Task: estimate the r2SCAN result for UTaB4 (space group P6/mmm).
Answer: smallest principal value of unscreened ħω_p 2.48 eV, lowest plasmon energy 20.85 eV and hyperbolic spectral bandwidth Δ(ħω) 0.00 eV

Task: estimate the r2SCAN result for hexagonal MgTa$_{3}$B$_{8}$ (space group P6/mmm).
Answer: smallest principal value of unscreened ħω_p 4.18 eV and lowest plasmon energy 22.46 eV